DFT results

Task: estimate the DFT-r2SCAN result for a neutral Sc-on-Mg antisite (site 2 of 2) in Mg3ScPt12 in P4/mmm (32-atom cell).
Answer: mean outward NN displacement Δr around the defect 0.011 Å and maximum host-atom displacement 0.035 Å

Task: estimate the DFT-HSE06 result for a neutral tellurium vacancy (V<sub>Te</sub>) in Mg<sub>2</sub>TeO<sub>5</sub> in C2/c (48 atoms per supercell).
Answer: mean outward NN displacement Δr around the defect 0.153 Å and maximum host-atom displacement 0.520 Å

Q: What does DFT-r2SCAN give for a neutral yttrium vacancy (V<sub>Y</sub>) in AlY<sub>2</sub>MgN in P4/mmm (30 atoms per supercell)?
A: The mean outward NN displacement Δr around the defect is 0.136 Å and the maximum host-atom displacement is 0.346 Å.

Task: estimate the DFT-r2SCAN result for a neutral Cu vacancy in Ti2Rh3Cu in P-3m1 (36-atom cell).
Answer: mean outward NN displacement Δr around the defect -0.025 Å and maximum host-atom displacement 0.098 Å

Task: estimate the DFT-r2SCAN result for neutral nickel on the zirconium site (Ni<sub>Zr</sub>) in Ni<sub>5</sub>ZrAs in P4/mmm (28 atoms per supercell).
Answer: mean outward NN displacement Δr around the defect -0.085 Å and maximum host-atom displacement 0.095 Å

Task: estimate the DFT-r2SCAN result for neutral platinum on the aluminum site (Pt<sub>Al</sub>) in AlPtCa in Pbcm (24 atoms per supercell) (remark: doubtful: the result may have an error that comes from the set-up or the analysis).
Answer: mean outward NN displacement Δr around the defect 0.030 Å

Task: estimate the DFT-r2SCAN result for a neutral phosphorus vacancy (V<sub>P</sub>) (site 2 of 3) in Al<sub>4</sub>InP<sub>5</sub> in I-4m2 (50 atoms per supercell).
Answer: mean outward NN displacement Δr around the defect -0.190 Å and maximum host-atom displacement 0.268 Å

Task: estimate the DFT-r2SCAN result for a neutral Ag-on-Pd antisite in Pd2AgZn in Fm-3m (32-atom cell).
Answer: mean outward NN displacement Δr around the defect 0.037 Å and maximum host-atom displacement 0.065 Å

Q: What does DFT-r2SCAN give for neutral palladium on the iron site (Pd<sub>Fe</sub>) (site 4 of 4) in PdFe<sub>15</sub> in Pm-3m (32 atoms per supercell) (remark: doubtful: the result may have an error that comes from the set-up or the analysis)?
A: The mean outward NN displacement Δr around the defect is 0.032 Å.

Q: What does DFT-r2SCAN give for a neutral indium vacancy (V<sub>In</sub>) in InCaO<sub>2</sub>Cl in C2/m (30 atoms per supercell)?
A: The mean outward NN displacement Δr around the defect is 0.153 Å and the maximum host-atom displacement is 0.336 Å.

Q: What does DFT-r2SCAN give for neutral antimony on the arsenic site (Sb<sub>As</sub>) (site 2 of 6) in AlGa<sub>3</sub>As<sub>3</sub>Sb in R3m (48 atoms per supercell)?
A: The mean outward NN displacement Δr around the defect is 0.129 Å and the maximum host-atom displacement is 0.130 Å.

Task: estimate the DFT-r2SCAN result for neutral titanium on the niobium site (Ti<sub>Nb</sub>) in NbTi<sub>4</sub>N<sub>4</sub> in I4/m (36 atoms per supercell).
Answer: mean outward NN displacement Δr around the defect -0.057 Å and maximum host-atom displacement 0.057 Å

Task: estimate the DFT-r2SCAN result for a neutral sulfur vacancy (V<sub>S</sub>) (site 1 of 2) in In<sub>3</sub>Se<sub>2</sub>S<sub>2</sub> in R3m (28 atoms per supercell).
Answer: mean outward NN displacement Δr around the defect -0.152 Å and maximum host-atom displacement 0.853 Å

Task: estimate the DFT-r2SCAN result for a neutral indium vacancy (V<sub>In</sub>) (site 6 of 6) in In<sub>6</sub>N<sub>5</sub>As in P3m1 (36 atoms per supercell).
Answer: mean outward NN displacement Δr around the defect 0.343 Å and maximum host-atom displacement 0.634 Å

Q: What does DFT-r2SCAN give for a neutral Al vacancy in Pt2CuAl2 in P4/mbm (30-atom cell)?
A: The mean outward NN displacement Δr around the defect is -0.049 Å and the maximum host-atom displacement is 0.091 Å.

Task: estimate the DFT-r2SCAN result for a neutral sulfur vacancy (V<sub>S</sub>) (site 4 of 5) in Zn<sub>5</sub>MgS<sub>5</sub>Se in Cm (36 atoms per supercell).
Answer: mean outward NN displacement Δr around the defect -0.236 Å and maximum host-atom displacement 0.553 Å

Task: estimate the DFT-r2SCAN result for a neutral hafnium vacancy (V<sub>Hf</sub>) (site 1 of 3) in ZrHf<sub>5</sub>C<sub>2</sub>N<sub>4</sub> in P-3m1 (36 atoms per supercell).
Answer: mean outward NN displacement Δr around the defect 0.130 Å and maximum host-atom displacement 0.149 Å

Q: What does DFT-r2SCAN give for neutral tin on the iridium site (Sn<sub>Ir</sub>) in Sn<sub>3</sub>NiIr<sub>2</sub>Sc<sub>3</sub> in P31m (27 atoms per supercell)?
A: The mean outward NN displacement Δr around the defect is 0.140 Å and the maximum host-atom displacement is 0.271 Å.

Q: What does DFT-r2SCAN give for a neutral Ta-on-Nb antisite (site 1 of 2) in Ta2Nb2TiC5 in R3m (40-atom cell)?
A: The mean outward NN displacement Δr around the defect is -0.015 Å and the maximum host-atom displacement is 0.016 Å.

Task: estimate the DFT-r2SCAN result for a neutral Ga vacancy (site 2 of 2) in Ga2Al5Sb7 in R3m (42-atom cell).
Answer: mean outward NN displacement Δr around the defect -0.266 Å and maximum host-atom displacement 0.321 Å

Task: estimate the DFT-PBEsol result for neutral ruthenium on the germanium site (Ru<sub>Ge</sub>) in Co<sub>3</sub>RuGe<sub>3</sub>Si in R3 (32 atoms per supercell).
Answer: mean outward NN displacement Δr around the defect -0.015 Å and maximum host-atom displacement 0.281 Å

Task: estimate the DFT-r2SCAN result for neutral magnesium on the platinum site (Mg<sub>Pt</sub>) (site 4 of 5) in Sn<sub>6</sub>Pt<sub>5</sub>Mg<sub>4</sub> in Cm (45 atoms per supercell).
Answer: mean outward NN displacement Δr around the defect 0.129 Å and maximum host-atom displacement 0.203 Å

Task: estimate the DFT-HSE06 result for a neutral S vacancy (next to 3 Cd and 1 Mg) in Mg2Cd3HgS6 in Cm (36-atom cell).
Answer: mean outward NN displacement Δr around the defect -0.073 Å and maximum host-atom displacement 1.188 Å

Q: What does DFT-r2SCAN give for a neutral tellurium vacancy (V<sub>Te</sub>) (site 3 of 6) in Zn<sub>5</sub>Hg<sub>3</sub>Te<sub>8</sub> in Cm (32 atoms per supercell)?
A: The mean outward NN displacement Δr around the defect is 0.013 Å and the maximum host-atom displacement is 1.457 Å.